First-principles data

1. potassium manganate(VI) (space group C2/m): r2SCAN+U crystallographic density Dx 2.83 g/cc, decomposition energy (negative if stable) 12 meV per atom [experimental value: K2MnO4 (Pnma): density = 2.8 g/cm³ (296 K)]
2. Pb₂HfGeO₆ (space group Fm3̄m): DFT-r2SCAN formation energy -2.15 eV atom⁻¹